Calculated properties

## K$_{4}$TeI$_{2}$ (P4$_{1}$22), compare: mixture
PBEsol against the same mixture results
energy in PBEsol above the mixture of its competing phases: 80 meV per atom

## Ba$_{9}$Sr$_{40}$Zn$_{26}$ (P2/m)
r²SCAN results
volume: 41.7 Å³/atom

## TbMg$_{2}$ (P6/mmm)
GGA-PBE results
shear modulus: 23 GPa
Young's modulus: 57 GPa

## RbKNaSb (P-3m1)
HSEsol results
magnetic moment: 0.00 μB/atom